Calculated properties

At the PBEsol+DMFT level, Y2Pt3PdGa2 (P3m1) shows a max. long-lived d moment (PM state) of 0.015 μ_B, a max. instantaneous d moment of 0.734 μ_B and a m*/m$_{band}$ of 1.002.
According to r2SCAN, Sr$_{2}$Cd$_{2}$As$_{3}$ (C2/m, No. 12) has a ρ of 5.582 g cm⁻³, an average nearest-neighbor distance of 2.811 Å, a cell parameter a of 16.60 Å, a b-axis lattice constant of 4.477 Å, a unit cell dimension c of 12.42 Å and an angle β between the conventional lattice vectors a and c of 126.4 °.